DFT results

At the PBEsol ΔSCF on r2SCAN+rVV10 geometries level, a surface Hf atom (bonded to 4 O and 2 F, and to C of the adsorbate; 1.1 Å below the adsorbate-free surface's top heavy atom) beside intact adsorbed SiMe3(NHSiMe3) on fluorinated (001) surface of monoclinic HfO₂ with a bridging F coverage of 7.6 nm⁻² (surface coverage 0.95 nm⁻²) (remark: its lab check passed, but had no case like this; one of several forms of this termination; the surface is metastable, as it has a lower form; less sure, as electrons probably drifted into a level that the hole pulls down; less sure for a transition metal in a compound) shows a ΔBE(Hf 4f7/2) vs. the substrate peak of 0.11 eV.